Calculated properties

PBEsol run on Pt₅CuP (P4/mmm, tetragonal), at the lattice parameters of Pt₅AgP finished: bulk modulus = 198 GPa